Calculated properties

Q: What does r²SCAN give for Fe-doped Cu Σ5 (310)[001] symmetric tilt grain boundary (fcc) (substituting for Cu 1.6 Å from the boundary plane, one solute atom per 0.81 nm²) (remark: this method missed its lab check)?
A: The dopant or impurity segregation energy, bulk Cu substitutional site as zero (negative if trapped) is -0.04 eV.